{"compound": "Cu6SnTa6SiO22", "space_group": "R-3", "system": "temperature: 300", "method": "Boltzmann equation in the hybrid HSE06", "mean lattice thermal conductivity at 300 K by the Boltzmann equation in HSE06 [W/(m K)]": 1.73, "lattice thermal conductivity in its worst direction at 300 K by the Boltzmann equation in HSE06 [W/(m K)]": 1.51, "ratio of the best direction's lattice thermal conductivity to the worst's at 300 K by the Boltzmann equation in HSE06": 1.44, "mean width of the phonons, as a share of their frequency, in HSE06 at 300 K [%]": 5.3, "share of the lattice thermal conductivity that is tunnelling between modes in HSE06 at 300 K [%]": 37}
{"compound": "orthorhombic Cs₂GeCl₄", "space_group": "Cmcm, #63", "method": "r²SCAN+rVV10", "volume [Å³/atom]": 33.9}
{"compound": "GeSi", "space_group": "P63mc", "method": "HSE06 hybrid DFT", "formation energy [eV/atom]": 0.02}
{"compound": "cubic LiCuPo", "space_group": "F4̄3m, #216", "method": "HSE06 hybrid DFT", "remark": "without spin-orbit coupling", "calculated band gap [eV]": 0.43}
{"compound": "orthorhombic Ba₁₀Mg₂Al₂OsTa₂W₃O₃₀", "space_group": "Immm, #71", "method": "r²SCAN+U, of the electrons alone, at long wavelengths", "refractive index": 2.516, "birefringence": 0.722}
{"compound": "cubic NiSi₂", "space_group": "Fm3̄m, #225", "method": "r2SCAN meta-GGA", "shear modulus [GPa]": 58, "Young's modulus [GPa]": 156}
{"compound": "hexagonal CuCmO₂", "space_group": "P6₃/mmc, #194", "method": "r²SCAN+U", "calculated band gap [eV]": 2.56}
{"compound": "In2W3O12", "space_group": "Pbcn", "method": "r2SCAN meta-GGA", "calculated band gap [eV]": 5.07}
{"compound": "orthorhombic MnO₂", "space_group": "Pbcn, #60", "system": "double counting: following, bands: pbesol, kelvin: 600, wavelength: 633", "method": "PBEsol+DMFT at 600 K with no U on the anions, paramagnetic, at long wavelengths", "long-wave refractive index by DMFT": 3.08, "measured": "MnO2 (phase not stated): refractive index 2.25 (at 589 nm)"}
{"compound": "trigonal Ga₄Si₂As₂TeSe₃", "space_group": "P3m1, #156", "method": "vdW-DF3-opt2", "volume [Å³/atom]": 24.9}
{"compound": "tetragonal K₅Fe₈Te₁₀", "space_group": "I4/m, #87", "method": "r2SCAN meta-GGA", "calculated band gap [eV]": 0.15}
{"compound": "cubic Co₃Ge", "space_group": "Fm3̄m, #225", "method": "r2SCAN meta-GGA", "volume [Å³/atom]": 11.3}
{"compound": "rhombohedral Y₁₄Cu₂P₆S₇", "space_group": "R3̄m, #166", "method": "r2SCAN meta-GGA", "magnetic moment [μB/atom]": 0.00}
{"compound": "GaRe2Se5", "space_group": "P-1", "method": "r²SCAN+rVV10", "bulk modulus [GPa]": 45}
{"compound": "rhombohedral Sn₃Sb₂Te₂", "space_group": "R3̄m, #166", "method": "vdW-DF3-opt2", "magnetic moment [μB/atom]": 0.00}
{"compound": "trigonal Ga₂BiSb₂", "space_group": "P3m1, #156", "method": "r2SCAN meta-GGA", "density [g/cm³]": 6.44, "cohesive energy [eV/atom]": 2.77, "states at Fermi level [per eV per atom]": 0.10}
{"compound": "NdCrS3", "space_group": "Pnma", "method": "r2SCAN meta-GGA", "remark": "4f moments left out", "largest atomic moment [μB]": 2.71, "magnetisation [T]": 0.00, "lead of parallel spins over the best other order [meV per magnetic atom]": -17}
{"compound": "monoclinic Cu₂₁OTe₁₆", "space_group": "Pm, #6", "method": "r2SCAN meta-GGA", "volume [Å³/atom]": 20.5}
{"compound": "monoclinic PdSeS (111̄)", "space_group": "Cc, #9", "method": "r²SCAN+rVV10", "remark": "may be polar", "surface energy [J/m2]": 0.93}
{"compound": "CsCuTeS3", "space_group": "P213", "method": "r²SCAN+rVV10", "formation energy [eV/atom]": -0.56}
{"compound": "rhombohedral SiS₂F₁₂", "space_group": "R3̄m, #166", "method": "the Bethe-Salpeter equation for an X-ray absorption spectrum (on r²SCAN's bands)", "cross-section at the first peak of the S K edge by the Bethe-Salpeter equation [Mb]": 1.53}
{"compound": "triclinic Mn₆Ti₅Ge₇O₃₀", "space_group": "P1̄, #2", "method": "derived from displacements and Berry phases for the dielectric response (r²SCAN+U)", "lowest polar vibration [cm⁻¹]": 101}
{"compound": "cubic BaSrBiAlO₆", "space_group": "F4̄3m, #216", "method": "HSE06 hybrid DFT", "calculated band gap [eV]": 1.51}
{"compound": "monoclinic Li₃SrNiBi₅", "space_group": "C2/m, #12", "method": "r2SCAN meta-GGA", "ratio of the second-greatest to the greatest of the three principal plasma energies": 0.98, "share of sunlight that a flat surface absorbs [%]": 28, "transmittance of daylight through a film 10 nm thick [%]": 62, "plasmonic quality −ε1/ε2 at 633 nm": 3.25, "reflectance at 633 nm [%]": 67, "contrast of the reflectance between polarisations at 633 nm [points]": 74}
{"compound": "orthorhombic NiWO(PO₄)₂", "space_group": "Pnma, #62", "method": "r²SCAN+U", "shear modulus [GPa]": 33, "Young's modulus [GPa]": 77}
{"compound": "monoclinic SrCa(O₂)₂", "space_group": "C2/m, #12", "method": "r²SCAN+rVV10", "magnetic moment [μB/atom]": 0.00}
{"compound": "tetragonal Mn₂Co₄GeSi", "space_group": "P4/mmm, #123", "method": "r2SCAN meta-GGA", "formation energy [eV/atom]": -0.38}
{"compound": "cubic Si₂₀C₃", "space_group": "Pm3̄n, #223", "method": "r2SCAN meta-GGA", "volume [Å³/atom]": 19.1}
{"compound": "trigonal ScZr₃Te₄", "space_group": "P3̄m1, #164", "method": "r²SCAN+rVV10", "bulk modulus [GPa]": 93}
{"compound": "Ti3O2N2", "space_group": "Cmmm", "method": "r2SCAN meta-GGA", "magnetic moment [μB/atom]": 0.00}
{"compound": "monoclinic Li₂CuO₃", "space_group": "C2/m, #12", "method": "r²SCAN+U", "density [g/cm³]": 4.18, "energy above competing phases [meV/atom]": 96, "states at Fermi level [per eV per atom]": 0.31}
{"compound": "hexagonal BaZn(BO₃)F", "space_group": "P6̄, #174", "method": "r2SCAN meta-GGA", "bulk modulus [GPa]": 92}